Q: What does ωB97M-V/C-PCM//B3LYP-D4 give for the aqueous cleavage of the Si-O bond of SiF-O at a corner of the cube Si8O12, whose other corners bear H (a cluster model of SiO2) by water (associative mechanism in pure water, 3 extra explicit H2O, alternative to the lowest-energy path found) (remark: this method missed its lab check)?
A: The Gibbs energy of activation at 25 °C taken as the largest increase from the reactants or any preceding minimum is 79.9 kJ/mol.

Task: estimate the r2SCAN meta-GGA result for an O atom (bonded to 1 In and 2 Ga; 3.34 Å from the defect) at interstitial H (charge +1; as a hydroxyl; nearest metals Ga at 2.4 Å, Ga at 2.6 Å, Ga at 2.9 Å, Ga at 2.9 Å and In at 3.1 Å) in amorphous InGaO_x (In/Ga = 1/5) (remark: not checked against measurements; a learned potential made the glass; includes a lasting rearrangement of the glass; without the cell's charged background, about 0.2 eV higher per unit of positive charge; with the core hole its sign may differ).
Answer: ΔEB(O 1s, initial state) with respect to the pristine-film O average -0.02 eV and defect-induced initial-state shift in the O 1s binding energy of the same atom -0.21 eV

Task: estimate the r2SCAN meta-GGA result for substitutional nickel on the boron site in zinc-blende BN (spin magnetic moments of 3 and 2 μB in charge states 0 and -1, respectively) (remark: such values missed their lab check).
Answer: free-to-bound emission linewidth at 0 K (electron capture in charge state 0) 0.49 eV and 0 K emission peak width (FWHM) for capture of a VBM hole by the -1 charge state 0.48 eV

Q: What does HISS give for an O vacancy with added NH near the interface of amorphous HfO2 on amorphous In2O3 (0.0 Å into the amorphous HfO2 from interface 1) (remark: one site in one model; a lower state of another sort isn't counted; a lower structure may be missing; the passivant doesn't stay bonded at the defect; the defect moves or rebonds away from this site; its depth differs with its charge; not checked against measurements)?
A: The energy of the passivating reaction with atom exchange against N2 and H2 molecules (negative when exothermic), Fermi level mid-gap in amorphous In2O3 is -1.25 eV and the passivation energy, NH3 in and H2 out, exothermic < 0, Fermi level at amorphous In2O3 mid-gap is -0.02 eV.

Task: estimate the PBEsol on HSE06 geometries result for the beryllium-germanium pair (Be_{Al}–Ge_{Al}) in w-AlN (charge -1, spin 1/2, about Cs symmetry, nucleus: Al with 4 N at 1.86 to 1.90 Å, 3.16 Å from the atom with the most spin, mean of 2 alike) (remark: this charge is never the stable one; rough, as it's sensitive to the k-mesh; the isotropic part lacks core polarization).
Answer: isotropic hyperfine parameter a for ²⁷Al 17.3 MHz and ²⁷Al anisotropic hyperfine constant b (A∥ = a + 2b) 1.25 MHz

Task: estimate the HSE06 on r²SCAN geometries result for an In atom (bonded to 5 O; 3.35 Å from the defect) at an O vacancy holding two H (charge +2; as one H on metal and a hydroxyl; the missing O was bonded to 2 Ga and 1 Zn; nearest metals Ga at 1.8 Å, Zn at 1.9 Å, Ga at 2.8 Å, Ga at 3.2 Å and In at 3.5 Å) in amorphous InGaZnO_x (In/Ga/Zn molar ratio 10/1/1) (remark: such values missed their lab check, which had only other elements; a learned potential made the glass).
Answer: QCC C_Q for In-115 273 MHz

Q: What does optB88-vdW//rev-vdW-DF2 give for the elementary step MoO2I2* + B* ⟶ MoO2I* + BI* on B-precovered Mo(321) at 16.2 B per nm² (lateral cell area: 1.11 nm²) (remark: the same calculation in rev-vdW-DF2 missed its lab check on clean surfaces' barriers; the search may have missed a lower arrangement of the layer; the clean surface's value is doubtful)?
A: The change in apparent activation energy relative to the clean surface, both measured from the gas phase is 3.66 eV.

Task: estimate the binary-encounter-Bethe (BEB) theory on Hartree-Fock orbitals with an ωB97M-V threshold result for gaseous TaF5(CO) (name: carbonylpentafluorotantalum) (remark: not checked against measurements; its ionization threshold is unsure).
Answer: electron-impact ionisation rate coefficient for Maxwellian electrons at kT = 2 eV 9.4e-18 m³/s, electron-impact ionisation rate coefficient for Maxwellian electrons at kT = 3 eV 2.2e-16 m³/s and electron-impact ionisation rate coefficient for Maxwellian electrons at kT = 5 eV 3.3e-15 m³/s

Task: estimate the r²SCAN+rVV10//rev-vdW-DF2 result for CH3CH2I(a) → CH3CHI(a) + H(a) on Ru(0001) precovered with 0.6 p-cymene/nm² (1.59 nm² cell, cymene: p-cymene) (remark: not checked against measurements).
Answer: energy change of the surface reaction, each species adsorbed on its own 1.53 eV

Task: estimate the r²SCAN on r²SCAN+rVV10 geometries result for a C atom (bonded to 2 H, N and C) of intact adsorbed BuNH2 on amorphous SiO2 with 4.1 F per nm² (coverage 0.69 per nm²) (remark: one small patch, and a learned potential made the glass; the surface is metastable, as it has a lower form).
Answer: ground-state partial charge on C from Bader analysis 0.28 e, final-state Bader charge of C, including the core-hole charge -0.78 e and core-hole-induced increase in the adsorbate's Bader electron count (overestimates CT) 0.10

Task: estimate the HSE06 hybrid DFT result for nitrogen vacancy near the a-Al2O3/a-Si3N4 interface (z = 3.1 Å into a-Si3N4 (z = 0 at interface 2), bonding neighbors: 3 Si) (remark: one site in one model; the carrier is trapped on other atoms nearby).
Answer: net spin magnetic moment in charge state +2 1 μ_B, shortest Si–Si internuclear distance across the vacancy with defect charge q = +2 2.45 Å and Hirshfeld spin on the main spin-bearing atom, N, q = +2 0.59 μ_B

Q: What does HSE06 on r²SCAN geometries give for an interstitial Sc in organosilicate glass (SiCOH), CH3/Si = 1/3 (net charge 0, mean of per-cell minimum-energy sites) (remark: not checked against measurements; the glass is a bond-switching model)?
A: The formation energy with μ_Sc set to the energy of an isolated Sc atom is -2.45 eV.

Task: estimate the ωB97M-V/SMD//B3LYP-D4 result for the aqueous reaction HF + SiF3(AsH2) → SiF4 + AsH3 (undissociated molecules at 1 mol/L in pure water, no explicit solvent) (remark: checked against only a few measurements; the continuum hydrates HF too weakly).
Answer: free energy of reaction ΔGr (T = 25 °C) -92.3 kJ/mol and ΔE_elec of reaction -86.4 kJ/mol

Task: estimate the HSE06 on r²SCAN geometries result for a Zn atom (bonded to 4 O; 3.79 Å from the defect) at an O vacancy holding one H (charge +1; as H on metal; the missing O was bonded to 2 In and 1 Zn; nearest metals Zn at 1.8 Å, In at 2.1 Å, In at 2.6 Å, In at 3.7 Å and Zn at 3.8 Å) in amorphous InZnO_x (In/Zn = 2/1) (remark: such values missed their lab check; a learned potential made the glass; includes a lasting rearrangement of the glass).
Answer: C_Q (e²qQ/h) of ⁶⁷Zn 37.8 MHz

Task: estimate the harmonic transition-state theory on r²SCAN+rVV10//rev-vdW-DF2 result for Si3H8(ads) → SiH3SiH2SiH2(ads) + H(ads) on Ni-terminated δ-Ni2Si(100) (axes b < a < c), Cl-precovered at 5.7 nm⁻² (lateral cell area: 1.05 nm²) (remark: the same calculation in rev-vdW-DF2 missed its lab check on clean surfaces' barriers).
Answer: log10 of the reactive sticking coefficient at 300 °C, neglecting site blocking by the layer 0.0

Task: estimate the r²SCAN molecular dynamics result for one impact of a neutral 25 eV He atom on (100) surface of silicon, initially bare with p(2×2) buckled dimers, after addition of 13.5 fluorine atoms per square nanometer (incidence along the surface normal, impact parameter 0.72 Å with respect to F at height 1.0 Å and 1.81 Å with respect to Si at depth 0.2 Å, surface temperature 0 K, depth counted downward from the top host atom) (remark: one trajectory, not a mean).
Answer: projectile KE after 77.1 fs 6.69 eV

Q: What does transition-state theory on rev-vdW-DF2//r²SCAN+rVV10 give for the reaction SiH4 → SiH3* + H* (dissociative adsorption) on bare Al(111) surface (lateral cell area of 1.10 nm²) (remark: r2SCAN+rVV10 missed its lab check on barriers; a barrierless path may exist; a higher saddle may lie on the way)?
A: The log10(rate/s⁻¹) per free site from the gas at 1 Torr, 100 °C is -3.6, the log10(rate/s⁻¹) per free site from the gas at 1 Torr, 200 °C is -2.2, the log10(rate/s⁻¹) per free site from the gas at 1 Torr, 300 °C is -1.2, the log10(rate/s⁻¹) per free site from the gas at 1 Torr, 400 °C is -0.5, the log10 k (s⁻¹) for barrier crossing from the adsorbed state, 100 °C is 2.3 and the log10 k (s⁻¹) for barrier crossing from the adsorbed state, 200 °C is 4.1.

Q: What does LC-ωPBE-D3(BJ)/SMD//B3LYP-D4 give for the aqueous cleavage of the Si-H bond of Si(SiH3)F2-H (a cluster model of silicon) by water (helped by NH3) (3 further explicit waters, etchant at 1 mol/L, associative path) (remark: this method missed its lab check)?
A: The Gibbs energy of activation at 25 °C taken as the largest increase from the reactants or any preceding minimum is 65.2 kJ/mol and the log10 of the per-bond transition state theory rate in s⁻¹ at 25 °C in 1 M etchant is 1.4.

Q: What does RPBE//rev-vdW-DF2 give for the reaction cyclo[CH(O)CHCHCHCHCH]* + O* → cyclo[CCHCH(O)CHCHCH]* + OH* on W(110)?
A: The activation energy relative to the separately adsorbed reactants is 1.62 eV.

Task: estimate the HSE06 on r²SCAN geometries result for an O atom (bonded to 3 Ga at 1.89 to 2.01 Å) in amorphous InGaO_x (In/Ga = 1/1) (quenched structure 5, no defects) (remark: such values missed their lab check; a learned potential made the glass).
Answer: electric quadrupole coupling constant C_Q of the O-17 nucleus 4.70 MHz

Task: estimate the optB88-vdW//rev-vdW-DF2 result for the reaction CO2* → CO* + O* on Sc/Si-terminated ScSi(010) (axes c < a < b) (remark: not checked against measurements).
Answer: energy change of the surface reaction, each species adsorbed on its own -0.27 eV

Q: What does r²SCAN+rVV10 give for a 4-atom Co cluster on the hydroxylated m-HfO2 (-111) surface, with terminal and bridging OH coverages of 2.3 and 2.3 nm⁻² (most stable isomer lying flat on the surface)?
A: The d_min(Co-Co) in the cluster is 2.22 Å, the distance to the nearest surface O atom is 1.97 Å, the cluster charge by Bader (QTAIM) partitioning is 0.50 e, the net spin magnetisation of the cluster by Hirshfeld partitioning is 8.1 μ_B and the metal–support adhesion energy of the whole cluster, with the free cluster held in its adsorbed shape (positive if bound) is 5.96 eV.

Q: What does LAK on r²SCAN geometries give for an O atom (bonded to 2 In and 2 Ga; 3.22 Å from the defect) at an O vacancy (charge 0; the missing O was bonded to 3 Ga; nearest metals Ga at 1.5 Å, In at 2.2 Å, Ga at 2.8 Å, Ga at 2.9 Å and Ga at 3.4 Å) in amorphous In-Ga oxide (In:Ga = 1:2) (remark: such values missed their lab check; a learned potential made the glass)?
A: The electric quadrupole coupling constant C_Q of the O-17 nucleus is 1.48 MHz.

Task: estimate the r²SCAN on HSE06 geometries result for substitutional gold on the tin site in rutile SnO2 (P42/mnm) (charge 0, spin 1/2, about C2h symmetry, nucleus: Sn with 6 O at 2.05 to 2.07 Å, 5.73 Å from the atom with the most spin, mean of 4 alike) (remark: the isotropic part lacks core polarization).
Answer: ¹¹⁹Sn isotropic hyperfine parameter 7.35 MHz and axial component b of the tin-119 hyperfine tensor (A∥ = A_iso + 2b) 0.24 MHz

Q: What does DFT (PBEsol) give for Re diffusion along the coincidence interface between Rh (111) and the Al-terminated (0001) face of α-Al2O3 (3:1 coincidence cell, rotation angle 30°, Al2O3 strained by -2.2% and -2.2%) (remark: the same calculation in r2SCAN missed its lab check; an idealized interface; not relaxed in its magnetic state; the cell's two interfaces act on each other across the thin layer)?
A: The E_seg relative to the most stable bulk Rh site (negative = bound) is -0.25 eV.

Q: What does r2SCAN meta-GGA give for the 12 O atoms (those within 4 Å of the defect) at an O vacancy (charge +2; the missing O was bonded to 1 In and 3 Zn; nearest metals Zn at 1.8 Å, In at 2.5 Å, Zn at 2.5 Å, Zn at 2.6 Å and In at 3.3 Å) in amorphous InZnO_x (In/Zn = 1/2) (remark: not checked against measurements; a learned potential made the glass; includes a lasting rearrangement of the glass; without the cell's charged background, about 0.2 eV higher per unit of positive charge)?
A: The mean O 1s binding energy shift in the initial-state approximation, relative to the same atoms without the defect is 0.11 eV.

Q: What does RPBE on r²SCAN+rVV10 geometries give for a wurtzite-type Al0.86B0.14N(0001) layer contacted on both sides by grounded WSi2(110) electrodes (8 cation planes thick, ordered alloy with zigzag chains of the rarer cation, tetragonal WSi2 strained to fit the film, single domain) (remark: not checked against measurements; an interface reacted)?
A: The internal electric field along the film normal (positive along the polarization) is -2.7 MV/cm.

Q: What does TASK give for the S_O substitutional defect near the interface of amorphous HfO2 on 1L MoS2 (z = 1.4 Å into a-HfO2 (z = 0 at interface 2), bonding neighbors: 3 Hf) (remark: one site in one model; one charge is only metastable; includes a wider rearrangement of the stack; the same calculation in HSE06 missed its lab check)?
A: The (+2/+1) charge transition level above the VBM of monolayer MoS2 is 1.93 eV.

Q: What does PBEsol ΔSCF on r²SCAN+rVV10 geometries give for an O atom (in C2H3O; bonded to C, and to 3 Ti of the surface) of reacted acetic acid (split into C2H3O (on Ti) and OH (on Ti)) on pristine Ti(0001) (0.84 nm⁻² coverage) (remark: not checked against measurements; other products may be lower)?
A: The O 1s binding energy shift relative to O bonded to C in gas-phase AcOH (work function of the adsorbate-free surface added) is -1.39 eV.

Q: What does PW6B95-D3(BJ)//ωB97X-D3(BJ) give for the gas-phase protolysis PtH(CH3)2Cp + H2 → PtH2(CH3)Cp + CH4 (remark: the same calculation in ωB97M-V missed its lab check on activation energies; part of the path wasn't followed, so the barrier may be higher)?
A: The 298 K activation enthalpy for the singlet channel measured from the separated-reactant asymptote is 194.1 kJ/mol.

Q: What does r²SCAN+rVV10 give for a Cl atom (in Cl3Ti; bonded to Ti; one of 3 alike) of the adsorbed product of the step TiCl4 → TiCl3* + Cl* on clean InP(110) surface (0.68 nm⁻² coverage) (remark: the product may have lower forms)?
A: The interatomic distance between bonded Cl and Ti atoms is 2.23 Å and the z coordinate relative to the highest non-hydrogen atom of the slab without adsorbate is 1.5 Å.

Task: estimate the HSE06 on r²SCAN geometries result for an O atom (bonded to 1 In, 1 Ga and 2 Zn; to 1 Ga and 2 Zn without the defect; 3.08 Å from the defect) at an O vacancy (charge 0; the missing O was bonded to 1 Ga and 2 Zn; nearest metals Ga at 1.4 Å, Zn at 1.5 Å, Zn at 2.1 Å, Zn at 3.1 Å and In at 3.5 Å) in amorphous InGaZnO_x (In/Ga/Zn molar ratio 2/1/3) (remark: such values missed their lab check; a learned potential made the glass).
Answer: electric quadrupole coupling constant C_Q of the O-17 nucleus 3.63 MHz